DFT results

bare Ru(10-10), reaction SiMe3(NMe2) → C5H14NSi* + H* (by C-H scission; SiMe3(NMe2) = (dimethylamino)trimethylsilane), 0.92 nm² cell
functional: RPBE//r²SCAN+rVV10
remark: r2SCAN+rVV10 missed its lab check on barriers; its electronic state is in doubt; r2SCAN+rVV10's magnetism here may be an artefact
activation barrier relative to the adsorbed state: 0.44 eV
saddle-point energy relative to the isolated reactants: 0.60 eV

indium gallium zinc oxide in P2/m, #10, Li–vacancy complex (Li(Zn)–V(In)), with an ordered cation distribution, In sublattice site surrounded by 6 O at 2.19 Å on average, net spin moment 2 μB when the charge is 0 and 1 μB when it is -1
functional: r²SCAN + one-dimensional multiphonon theory with HSE06 coupling
remark: the same atoms are lower as another defect; from an extrapolated curve; near or past the s-wave limit, so it only shows fast capture; such values missed their lab check badly, and real capture can be far faster
hole capture cross-section σp at 300 K via direct multiphonon emission, defect charge q = -1 before capture: 5.3e-14 cm²

amorphous SiO2 with 4.1 OH groups per square nanometer, reaction O-H* + (O)2Si(OEt)2* → (O)3Si(OEt)* + EtOH (later ligand exchange; following O-H* + Si(OEt)4 → O-Si(OEt)3* + EtOH and then O-H* + O-Si(OEt)3* → (O)2Si(OEt)2* + EtOH; the grafted Si is bonded to two O of the surface), surface cell area 1.45 nm²
functional: rev-vdW-DF2//r²SCAN+rVV10
remark: not checked against measurements; one patch of a glass that a learned potential made
ΔE_rxn (separated products, best site found): 1.46 eV

elemental silicon, S–O complex (S(Si)–O(i)), charge +2, atom: Si with 1 O at 1.60 Å, 2 Si at 2.33 Å and 1 S at 2.37 Å, 1.6 Å from the defect
functional: r²SCAN ΔSCF
remark: such values missed their lab check; one k-point can split like atoms by about 0.3 eV; the frozen core may make Si's shifts 10 to 20% too large
initial-state contribution to the Si 2p core-level shift relative to the perfect crystal: 1.92 eV

Ta in Im-3m, step along [1-10] on the (110) surface, unreconstructed, one layer high
functional: r²SCAN+rVV10 on rescaled PBEsol geometries
remark: this method missed its lab check; run without spin, though a magnetic state lies lower
step energy per unit length normalized to that of the step along [001]: 1.48
line energy of an isolated step (extrapolated from terraces 4.9 to 14.8 Å wide): 204.0 meV/Å